DFT results

When Hf3Co3Ni3In2Ga [Imm2, no. 44] is calculated with DFT-LDA (remark: doubtful: it includes the strain energy of another functional's geometry), the alloy formation enthalpy from the F-43m parent compounds HfCoNiIn and HfCoNiGa is 11.89 meV per atom.